Computed values

Within r2SCAN with HSE06 band edges, Mg incorporated on the Cu sublattice in Cu$_2$WO$_4$ (P$\bar{1}$) (Wyck. 2i, x/a = 0.22, y/b = 0.7, z/c = 0.4) (remark: further charges may be stable) is found to have a ZPL energy for hole capture by the 0 charge state of 1.68 eV, a relaxation energy for hole capture in charge state 0 of 0.32 eV, a ⟨ħω⟩ (h⁺ capture, initial q = 0) of 70 meV, a lower bound to the Huang-Rhys S factor for hole capture at a centre in charge state 0 of 4.5, a crossing-point barrier for nonradiative multiphonon hole capture by the center in charge state 0 of 1.46 eV and a peak emission energy E$_{em}$ for hole capture at charge 0 (if radiative) of 1.36 eV.
C on Si's site next to vanadium (V, which isn't a vacancy) on Si's site in 4H-SiC (P63mc) was studied in DFT-r2SCAN, where its binding energy (> 0 is attractive) for (C$_{\mathrm{Si}}$–V$_{\mathrm{Si}}$)$^{+1}$ from C$_{\mathrm{Si}}^{0}$ + V$_{\mathrm{Si}}^{+1}$ equals 0.05 eV, its binding energy (> 0 is attractive) for (C$_{\mathrm{Si}}$–V$_{\mathrm{Si}}$)$^{0}$ from C$_{\mathrm{Si}}^{0}$ + V$_{\mathrm{Si}}^{0}$ equals 0.21 eV and its binding energy (> 0 is attractive) for (C$_{\mathrm{Si}}$–V$_{\mathrm{Si}}$)$^{-1}$ from C$_{\mathrm{Si}}^{0}$ + V$_{\mathrm{Si}}^{-1}$ equals 0.15 eV.
Within r2SCAN+rVV10, a (100)-oriented C$_4$H$_4$BrCsN$_2$O$_3$ surface (P2$_1$/c) (outermost layer H, subsurface H and O, from the bulk band edges) is found to have an E$_{vac}$ − E$_{CBM}$ of 2.33 eV.
Within DFT-HSE06, the (101) surface of mullite-type PbAlO(BO$_3$) (outermost layer O, subsurface B, Pb, 2 O, Pb and O, from the bulk band edges) is found to have a VBM depth below vacuum of 7.23 eV.
a (110)-oriented BeSe surface (P4$_2$/mnm) (outermost layer half a plane of Be$_2$Se$_2$, subsurface Be) was studied in DFT-r2SCAN, where its mean in-plane tensile surface stress equals 0.5 N/m.
Within DFT-r2SCAN, a neutral Sc vacancy in Sc$_3$GaC (Pm$\bar{3}$m) (Sc-rich growth conditions) is found to have an unrelaxed E$_{form}$ of 5.10 eV and a Δμ$_{tot}$ of 0.0 μB.
a (010)-oriented C$_2$H$_6$KN$_4$O$_4$P surface (Fdd2) (outermost layer H (out of NH), subsurface NH (out of NH$_2$), CO, O, H (out of NH$_2$), NH, KP, N (out of NH) and NH$_2$, from the bulk band edges) was studied in r2SCAN+rVV10, where its E$_{vac}$ − E$_{CBM}$ equals 0.13 eV.
A F vacancy in LiAuF$_4$ (C2/c) (Wyckoff site 8f, x = 0.13, y = 0.34, z = 0.18) was studied in r2SCAN with HSE06 band edges, where its ε(+1/0) − E$_v$ equals 1.84 eV, its E$_c$ − ε(+1/0) equals 2.50 eV, its ε(0/-1) − E$_v$ equals 3.82 eV and its E$_c$ − ε(0/-1) equals 0.52 eV.
Within r2SCAN with HSE06 band edges, P vacancy in Be2Ge2As3P (C2) (remark: further charges may be stable) is found to have a ZPL energy for hole capture by the -1 charge state of 0.69 eV, a relaxation energy for hole capture in charge state -1 of 0.18 eV, a ⟨ħω⟩ (h⁺ capture, initial q = -1) of 26 meV, a lower bound to the Huang-Rhys S factor for hole capture at a centre in charge state -1 of 7.0, a crossing-point barrier for nonradiative multiphonon hole capture by the center in charge state -1 of 0.35 eV and a peak emission energy E$_{em}$ for hole capture at charge -1 (if radiative) of 0.51 eV.
a (001)-oriented Hf$_3$Mn$_2$Ga$_6$ surface (Pmmn) (outermost layer Hf, subsurface 2 Ga and 2 Hf) was studied in DFT-r2SCAN, where its E$_{vac}$ − E$_F$ equals 4.16 eV.
The (110) surface of Sc2Si9B36C (Cm) (ending in B over Sc, from the bulk band edges) was studied in DFT-r2SCAN, where its VBM depth below vacuum equals 4.89 eV.
Within DFT-r2SCAN, ScFe$_4$P$_2$ (P4$_2$/mnm) is found to have an on-site magnetic moment m_Sc of -0.16 μB and an on-site magnetic moment m_Fe of 2.61 μB.
O incorporated on the N sublattice in C$_{17}$H$_{16}$N$_2$ (P$\bar{1}$) (Wyckoff position 2i (0.17, 0.87, 0.19), chemical potentials set by the decomposition products) was studied in r2SCAN+rVV10 with HSE06 band edges, where its defect formation energy at the valence band maximum (q = +1) equals 0.06 eV, its defect formation energy at the valence band maximum (q = 0) equals 0.98 eV and its defect formation energy at the valence band maximum (q = -1) equals 4.30 eV.
Within DFT-r2SCAN, a substitutionally disordered alloy of (Ga$_{0.875}$Al$_{0.125}$)$_2$Se$_3$ (Cc) is found to have a formation energy from the elements of -0.74 eV per atom.
Mo incorporated on the Nb sublattice in R-Nb$_2$O$_5$ was studied in DFT-HSE06, where its ε(+1/0) − E$_v$ equals 2.65 eV and its E$_c$ − ε(+1/0) equals 1.16 eV.
a (20$\bar{1}$)-oriented Zn(N$_3$)$_2$ surface (C2) (outermost layer half a plane of N, subsurface N) was studied in DFT-r2SCAN, where its energy of filled surface states above the top of the valence band equals 0.77 eV, its energy separation of unfilled surface states below the conduction-band bottom equals 0.33 eV and its mean in-plane tensile surface stress equals 0.0 N/m.